DFT results

Within r²SCAN + spin-orbit coupling, GeIrMnMo (F-43m, #216) is found to have a spin-only saturation magnetization μ₀M_s of 0.43 T.
Within r2SCAN, TaVRu (P4/nmm) is found to have an average Bader volume of Ta of 14.9 Å³, an average Bader volume of V of 11.4 Å³ and an average Bader volume of Ru of 18.5 Å³.
CaY2 (Cmcm, #63) was studied in r2SCAN, where its net spin moment equals 0.51 μB/atom.
Within r2SCAN, CaS8Ti4 (R-3m, #166) is found to have an avg. Bader charge (Ca) of 1.55 e, an avg. Bader charge (Ti) of 1.81 e and an avg. Bader charge (S) of -1.10 e.